Within RPBE on r2SCAN geometries, Bi_i in amorphous Ru70Ta30 (relaxation started from the biggest holes in the network, averaged over sites) (remark: the same calculation in r2SCAN missed its lab check; a learned potential made the glass; single hops understate the barrier to diffusion) is found to have a barrier of the easiest single hop of 1.55 eV.